Simulation summary

* InAlO3 (R3m), at 12 GPa: r²SCAN lowest optical phonon at the zone centre (negative if imaginary) 197.2 cm⁻¹, mean lattice thermal conductivity at 300 K 44.08 W/(m K), lattice thermal conductivity across the c axis at 300 K 46.49 W/(m K), lattice thermal conductivity along the c axis at 300 K 39.27 W/(m K), mean lattice thermal conductivity at 300 K with a single isotope of each element 44.19 W/(m K)
* rhombohedral ordered Sn0.2Ge0.8 (R3m), -0.8% uniaxial strain along [0001]: GGA-PBEsol lowest optical phonon at the zone centre (negative if imaginary) 35.66 cm⁻¹